Calculated properties

hexagonal Zr5Si3N (P6_3/mcm), substitutional Sb on the Si site (SbSi), 1-in-12 replacement | HSE06 | D(E) averaged from about 0.4 eV below to about 0.4 eV above E_F 0.315 states/eV per atom
triclinic Pt3V2Se5Te5 (P1), neutral native Pt interstitial (Pt_i), supercell of 30 atoms | rVV10 | D(E) averaged from about 0.4 eV below to about 0.4 eV above E_F 0.473 states/eV per atom | degree of spin polarisation around E_F 33.26 % | net μ_spin per cell 5.097 μ_B | highest spin magnetic moment among all atomic sites 1.336 μ_B
orthorhombic Al5Ag4Ca2 (Fmmm), substitutional Cd on the Al site (CdAl) (site 3 of 3), 1-in-15 replacement | PBEsol | D(E) averaged from about 0.4 eV below to about 0.4 eV above E_F 0.318 states/eV per atom
trigonal Ga2Mo3TiC2 (P3m1), substitutional Mn on the Mo site (MnMo) (site 2 of 3), 1-in-12 replacement | PBEsol | D(E) averaged from about 0.4 eV below to about 0.4 eV above E_F 0.488 states/eV per atom | degree of spin polarisation around E_F -1.69 % | net μ_spin per cell 2.803 μ_B | highest spin magnetic moment among all atomic sites 2.236 μ_B
orthorhombic W4V4Hf (Imm2) | r²SCAN | D(E) averaged from about 0.4 eV below to about 0.4 eV above E_F 1.008 states/eV per atom | alloy formation enthalpy from the I4/mmm parent compounds Hf5W4 and V5W4 44.10 meV atom⁻¹
monoclinic ordered PtSe1.5Te0.5 (P2/m), substitutional Bi on the Te site (BiTe), 1-in-4 replacement | HSE06 | D(E) averaged from about 0.4 eV below to about 0.4 eV above E_F 0.152 states/eV per atom
tetragonal InCuAg2S4 (I-4) | r2SCAN-L | D(E) averaged from about 0.4 eV below to about 0.4 eV above E_F 0.660 states/eV per atom
BaIr2 (P4332) | PBEsol | D(E) averaged from about 0.4 eV below to about 0.4 eV above E_F 0.615 states/eV per atom | G_Hill 26.33 GPa | isotropic Young's modulus in the Voigt–Reuss–Hill (VRH) scheme 72.95 GPa | elastic modulus C11 130.8 GPa | elastic modulus C12 93.29 GPa | elastic modulus C44 33.07 GPa